Crystal, Symmetry, Case, Theory, Remark, Result
4H-SiC, P63mc, Ti on Si's site next to interstitial F, HSE06 hybrid DFT, -, "association energy (EF at the VBM, isolated defects minus complex) 1.29 eV; association energy (EF at midgap, isolated defects minus complex) 0.66 eV; association energy (EF at the CBM, isolated defects minus complex) 0.53 eV; association energy (neutral pair from neutral constituents, isolated defects minus complex) 0.74 eV"
monoclinic hafnium oxide, "P2₁/c, No. 14", Sr–Si complex (SrHf–SiHf), r2SCAN meta-GGA, -, "association energy (Si_Hf⁰ + Sr_Hf²⁻ → (Si_Hf–Sr_Hf)²⁻, isolated defects minus complex) 0.97 eV"
HZO (HfZrO₄), "Pc, No. 7", "O–O complex (Oᵢ–Oᵢ), an ordered alloy", PBE0, -, "association energy (Oᵢ⁰ + Oᵢ⁰ → (Oᵢ–Oᵢ)⁰, isolated defects minus complex) 0.15 eV"
monoclinic zirconia, -, Si–Ga complex (SiZr–GaZr), HSE06 hybrid DFT, the host may rearrange around Ga_Zr–Si_Zr(+1), "association energy (Ga_Zr⁰ + Si_Zr⁺ → (Ga_Zr–Si_Zr)⁺, isolated defects minus complex) 0.83 eV"
quartz (silica), "P3₂21, No. 154", Cu–C complex (Cuᵢ–C_Si), HSE06 hybrid DFT, C_Si–Cu_i can rearrange into a lower defect, "association energy (C_Si⁰ + Cuᵢ²⁺ → (C_Si–Cuᵢ)²⁺, isolated defects minus complex) 0.74 eV; association energy (C_Si⁰ + Cuᵢ⁺ → (C_Si–Cuᵢ)⁺, isolated defects minus complex) 0.26 eV; association energy (C_Si⁰ + Cuᵢ⁰ → (C_Si–Cuᵢ)⁰, isolated defects minus complex) 1.79 eV"
boron nitride (BN), "F4̄3m, No. 216", nitrogen–boron divacancy (VN–VB), r2SCAN meta-GGA, v_N can rearrange into a lower defect, "association energy (Vac_B⁰ + Vac_N²⁺ → (Vac_B–Vac_N)²⁺, isolated defects minus complex) 2.88 eV; association energy (Vac_B⁰ + Vac_N⁺ → (Vac_B–Vac_N)⁺, isolated defects minus complex) 2.35 eV; association energy (Vac_B⁻ + Vac_N⁺ → (Vac_B–Vac_N)⁰, isolated defects minus complex) 2.69 eV; association energy (Vac_B²⁻ + Vac_N⁺ → (Vac_B–Vac_N)⁻, isolated defects minus complex) 3.37 eV"
β-Ga2O3, C2/m, vacancy of Ga next to a vacancy of O, HSE06 hybrid DFT, v_Ga–v_O can rearrange into a lower defect; the host may rearrange around v_Ga(-2); v_Ga can rearrange into a lower defect, "association energy (EF at midgap, isolated defects minus complex) 3.50 eV"
wurtzite GaN, P63mc, F on N's site next to Si on Ga's site, r2SCAN meta-GGA, -, "association energy (F_N²⁺ + Si_Ga⁺ → (F_N–Si_Ga)³⁺, isolated defects minus complex) -1.35 eV; association energy (F_N⁰ + Si_Ga⁺ → (F_N–Si_Ga)⁺, isolated defects minus complex) -0.15 eV"
sapphire (alumina), -, Cu–La complex (Cuᵢ–La_Al), HSE06 hybrid DFT, La_Al–Cu_i(+4) may not be converged, "association energy (La_Al⁺ + Cuᵢ³⁺ → (La_Al–Cuᵢ)⁴⁺, isolated defects minus complex) -0.37 eV"